YSc3B8 (space group P6/mmm) was studied in MACE-MPA-0 (machine-learned potential), where its C44 equals 152.6 GPa, its ω_max(Γ) of the simulation cell equals 757.8 cm⁻¹, its excess enthalpy over a mechanical mixture of P6/mmm YB2 and P6/mmm ScB2 equals 26.30 meV atom⁻¹, its Poisson's ratio from the Hill-averaged bulk and shear moduli equals 0.187, its longitudinal sound speed in the polycrystalline material equals 10.25 km s⁻¹ and its isotropic aggregate VS equals 6.359 km s⁻¹.
Al3N2P (space group P3m1) was studied in PET-OMat-S (machine-learned potential), where its C44 equals 68.37 GPa, its Poisson's ratio from the Hill-averaged bulk and shear moduli equals 0.266 and its Vickers hardness predicted by an empirical model equals 10.80 GPa.
ordered Cd0.25Zn0.75O (space group R3m) was studied in MACE-MPA-0 (machine-learned potential), where its C44 equals 25.05 GPa.
Within MACE-MPA-0 (machine-learned potential), ScInO3 (space group R3c) is found to have a C44 of 70.87 GPa, a Poisson's ratio from the Hill-averaged bulk and shear moduli of 0.308, a longitudinal sound speed in the polycrystalline material of 6.857 km s⁻¹, an isotropic aggregate VS of 3.614 km s⁻¹ and a Debye temperature ΘD from the average sound velocity of 516.6 K.
BaNbMnAs2 (space group I-4m2) was studied in PET-OMat-S (machine-learned potential), where its C44 equals 36.74 GPa.
ordered In2Sc0.5Al0.5YN4 (space group P3m1) was studied in PET-OMat-S (machine-learned potential), where its C44 equals 45.02 GPa and its ω_max(Γ) of the simulation cell equals 700.9 cm⁻¹.
Within PET-OMat-S (machine-learned potential), ordered ZnS0.8Te0.2 (space group I-4m2) is found to have a C44 of 37.96 GPa, a Poisson's ratio from the Hill-averaged bulk and shear moduli of 0.296, a longitudinal sound speed in the polycrystalline material of 4.772 km s⁻¹, an isotropic aggregate VS of 2.567 km s⁻¹ and a Debye temperature ΘD from the average sound velocity of 304.9 K.
Within SevenNet-0 (machine-learned potential), ScIn2GaO6 (space group R3) is found to have a C44 of 57.36 GPa, an ω_max(Γ) of the simulation cell of 588.6 cm⁻¹, an excess enthalpy over a mechanical mixture of R3 ScIn3O6 and R3 ScGa3O6 of 16.99 meV atom⁻¹, a Poisson's ratio from the Hill-averaged bulk and shear moduli of 0.339, a longitudinal sound speed in the polycrystalline material of 6.331 km s⁻¹ and an isotropic aggregate VS of 3.127 km s⁻¹.
Within SevenNet-0 (machine-learned potential), NaLiTaNbO6 (space group R3) is found to have a C44 of 42.18 GPa, an ω_max(Γ) of the simulation cell of 886.8 cm⁻¹, an excess enthalpy over a mechanical mixture of R3 Li2TaNbO6 and R3 Na2TaNbO6 of 14.35 meV atom⁻¹, a Poisson's ratio from the Hill-averaged bulk and shear moduli of 0.281, a longitudinal sound speed in the polycrystalline material of 5.401 km s⁻¹ and an isotropic aggregate VS of 2.983 km s⁻¹.
LiMnS2 (space group R-3m) was studied in MACE-MPA-0 (machine-learned potential) (remark: not the ground state), where its C44 equals 26.24 GPa, its Poisson's ratio from the Hill-averaged bulk and shear moduli equals 0.213, its longitudinal sound speed in the polycrystalline material equals 4.856 km s⁻¹, its isotropic aggregate VS equals 2.931 km s⁻¹ and its Debye temperature ΘD from the average sound velocity equals 383.2 K.
Within SevenNet-l3i5 (machine-learned potential), VTaO4 (space group I-4m2) is found to have a C44 of 35.36 GPa, a Poisson's ratio from the Hill-averaged bulk and shear moduli of 0.357, a longitudinal sound speed in the polycrystalline material of 5.691 km s⁻¹, an isotropic aggregate VS of 2.681 km s⁻¹ and a Debye temperature ΘD from the average sound velocity of 384.3 K.
TiNbCN (space group P4/mmm) was studied in PET-MAD-S 1.6 (machine-learned potential), where its C44 equals 126.3 GPa.
As3P (space group R-3m) was studied in r²SCAN+D3(BJ), where its C44 equals 46.31 GPa, its mixing enthalpy (reference states: As and P, both in space group R-3m) equals 26.14 meV atom⁻¹, its Poisson's ratio from the Hill-averaged bulk and shear moduli equals 0.218, its longitudinal sound speed in the polycrystalline material equals 4.077 km s⁻¹, its isotropic aggregate VS equals 2.449 km s⁻¹ and its Debye temperature ΘD from the average sound velocity equals 294.7 K.
Within DFT-LDA, defect chalcopyrite ZnIn2Se4 is found to have a C44 of 27.82 GPa, a Poisson's ratio from the Hill-averaged bulk and shear moduli of 0.274, a longitudinal sound speed in the polycrystalline material of 3.448 km s⁻¹, an isotropic aggregate VS of 1.924 km s⁻¹ and a Debye temperature ΘD from the average sound velocity of 216.1 K.
Within PET-OMat-S (machine-learned potential), MnFe3 (space group R-3m) is found to have a C44 of 69.60 GPa, a Poisson's ratio from the Hill-averaged bulk and shear moduli of -0.218, a longitudinal sound speed in the polycrystalline material of 3.819 km s⁻¹, an isotropic aggregate VS of 2.933 km s⁻¹ and a Debye temperature ΘD from the average sound velocity of 424.1 K.
MnFeNi2 (space group I-4m2) was studied in MEAM (force field), where its C44 equals 79.02 GPa, its Poisson's ratio from the Hill-averaged bulk and shear moduli equals 0.338, its longitudinal sound speed in the polycrystalline material equals 5.517 km s⁻¹, its isotropic aggregate VS equals 2.732 km s⁻¹ and its Debye temperature ΘD from the average sound velocity equals 403.3 K.